DFT results

- IrSi (#62), S at a vacancy trap on the Ir sublattice, S coordination: 4 Si + 1 Ir: DFT (r2SCAN) shortest S-Si interatomic distance 2.19 Å, shortest S-Ir interatomic distance 2.35 Å, d(S–V_Ir) with the vacancy at the nearest ideal Ir site 0.64 Å